Crystal & Case & Functional & Remark & E$_{FS}$ relative to neutral site + H$_{2}$O(g) [eV] \\
\hline
regular C-O bond near the SiO$_{2}$/4H-SiC(1$\bar{1}$00) interface & 0.4 Å into the amorphous SiO2 from interface 1, total charge 0, reaction: C-O + H2O → C-OH + H-O & HSE06 & one path at one site in one model; may include a change elsewhere in the stack; the products have a lower arrangement; not checked against measurements & 1.21 \\